First-principles data

According to LDA, a sheet of Mg2Ga2S2Se3 [P-3m1] (1 layer) has a CBM effective mass of 0.13 m_0.